Computed values

HSE06 hybrid DFT run on wurtzite GaN, manganese-fluorine pair (Mn_Ga–F_i), charge +1, spin 1, about Cs symmetry, nucleus: Mn with 1 F at 1.85 Å and 4 N at 1.87 to 1.91 Å, part of the defect and with the most spin (remark: transition-metal guests' couplings missed their lab check; may be spin-contaminated; the orbital term is left out, and may be large) finished: ⁵⁵Mn principal hyperfine coupling constant of smallest magnitude = -64.7 MHz, ⁵⁵Mn principal HFCC Aii (intermediate in magnitude) = -77.8 MHz, ⁵⁵Mn hyperfine matrix eigenvalue with the largest absolute value = -78.0 MHz, core-polarization contribution to the ⁵⁵Mn isotropic hyperfine constant = -349 MHz